When a Ga atom (bonded to 5 O at 1.83 to 2.19 Å) in amorphous In-Ga-Zn-O (In:Ga:Zn = 2:1:1) (quenched structure 8, no defects) is calculated with r2SCAN (remark: such values missed their lab check; a learned potential made the glass), the ⁷¹Ga quadrupolar coupling constant C_Q is -19.8 MHz and the quadrupolar asymmetry parameter ηQ is 0.46. We ran LAK on r²SCAN geometries on a Ga atom (bonded to 4 O; 2.33 Å from the defect) at interstitial H (charge -1; as H on metal; nearest metals Ga at 1.6 Å, Ga at 2.3 Å, Ga at 2.8 Å, Ga at 2.9 Å and Zn at 3.0 Å) in amorphous Ga-Zn-O with Ga:Zn = 5:1 (remark: such values missed their lab check; a learned potential made the glass; usually not the lowest form at this charge; the sign means little, as η is near 1) and found that its ⁷¹Ga quadrupolar coupling constant C_Q is -11.0 MHz. We ran r2SCAN on a Ga atom (bonded to 5 O; 3.53 Å from the defect) at an O vacancy holding one H (charge -1; as H on metal; the missing O was bonded to 2 In and 1 Ga; nearest metals Ga at 1.8 Å, In at 2.0 Å, In at 2.4 Å, In at 3.4 Å and In at 3.5 Å) in amorphous In-Ga oxide (In:Ga = 2:1) (remark: such values missed their lab check; a learned potential made the glass; it may ionize in a larger cell; metals trap two of the electrons, and in HSE06 such forms are almost never as stable as charge +1; includes a lasting rearrangement of the glass) and found that its ⁷¹Ga quadrupolar coupling constant C_Q is 16.4 MHz and its quadrupolar asymmetry parameter ηQ is 0.47. When a Ga atom (bonded to 5 O; 3.98 Å from the defect) at an O vacancy (charge +2; the missing O was bonded to 1 In and 2 Ga; nearest metals Ga at 1.9 Å, Ga at 2.3 Å, In at 2.5 Å, In at 3.0 Å and Ga at 3.2 Å) in amorphous In-Ga-Zn oxide (In:Ga:Zn = 2:3:1) is calculated with LAK on r²SCAN geometries (remark: such values missed their lab check; a learned potential made the glass), the ⁷¹Ga quadrupolar coupling constant C_Q is 17.2 MHz. When a Ga atom (bonded to 5 O; to 4 O without the defect; 3.65 Å from the defect) at interstitial H (charge -1; as H on metal; nearest metals Zn at 1.6 Å, Zn at 1.7 Å, Ga at 2.5 Å, Zn at 2.5 Å and Ga at 3.0 Å) in amorphous In-Ga-Zn-O (In:Ga:Zn = 2:1:3) is calculated with LAK on r²SCAN geometries (remark: such values missed their lab check; a learned potential made the glass; usually not the lowest form at this charge), the ⁷¹Ga quadrupolar coupling constant C_Q is 8.1 MHz. We ran HSE06 on r²SCAN geometries on a Ga atom (bonded to 5 O; 3.78 Å from the defect) at an O vacancy (charge +2; the missing O was bonded to 1 In, 1 Ga and 1 Zn; nearest metals Zn at 2.2 Å, In at 2.4 Å, Ga at 2.7 Å, Ga at 3.2 Å and Ga at 3.8 Å) in amorphous In-Ga-Zn-O (In:Ga:Zn = 1:4:1) (remark: such values missed their lab check; a learned potential made the glass; the sign means little, as η is near 1) and found that its ⁷¹Ga quadrupolar coupling constant C_Q is 11.4 MHz. When a Ga atom (with a share of the trapped electrons; neighbours O at 1.90, 1.93 and 1.97 Å; nearest metal Ga at 2.50 Å; 1.87 Å from the defect) at an O vacancy holding one H (charge -1; as H on metal; the missing O was bonded to 3 Ga; nearest metals Ga at 1.7 Å, Ga at 1.9 Å, Ga at 2.1 Å, Ga at 3.1 Å and Ga at 3.3 Å) in a-Ga2O3 is calculated with LAK on r²SCAN geometries (remark: such values missed their lab check; a learned potential made the glass; metals trap two of the electrons; includes a lasting rearrangement of the glass), the ⁷¹Ga quadrupolar coupling constant C_Q is -28.2 MHz and the quadrupolar asymmetry parameter ηQ is 0.43. When a Ga atom (bonded to 4 O; 3.45 Å from the defect) at interstitial H (charge -1; as H on metal; nearest metals Ga at 1.5 Å, In at 2.3 Å, Ga at 2.3 Å, Ga at 3.5 Å and Ga at 3.5 Å) in amorphous In-Ga-O with In:Ga = 1:5 is calculated with LAK on r²SCAN geometries (remark: such values missed their lab check; a learned potential made the glass; usually not the lowest form at this charge; includes a lasting rearrangement of the glass), the ⁷¹Ga quadrupolar coupling constant C_Q is 29.2 MHz.